According to r2SCAN+rVV10, CsRbPdCl4 (space group Pmmm) has a modulus of the rubidium nuclear quadrupole coupling e²Qq/h of 6.86 MHz, a position of the highest-frequency peak in the rubidium NQR spectrum of 3.80 MHz, a V_zz at the Cl nucleus of 17.9 ×10²¹ V/m², an asymmetry parameter of the electric field gradient at Cl of 0.16, a modulus of the chlorine nuclear quadrupole coupling e²Qq/h of 35.3 MHz and a position of the highest-frequency peak in the chlorine NQR spectrum of 17.7 MHz.
At the DFT-r2SCAN level, RbCuCdO2 (space group P2/c) shows an energy separation between the two highest valence bands of 0.00 eV.